formula	system	theory	remark	E_pot relative to the resting slab plus the isolated projectile [eV]
bare α-quartz SiO2(0001) with surface bonds closed into ≡Si–O–Si≡ bridges	one impact of a neutral 25 eV Ne atom, incident along the normal, aimed at a point 0.1 Å from the highest Si atom, on a line that passes 1.57 Å from O at the top and 1.51 Å from O 0.1 Å below the top, slab at 0 K, at the moment of the greatest force on the projectile	r2SCAN+rVV10 on r2SCAN geometries	not checked against measurements; one trajectory, not a mean	18.19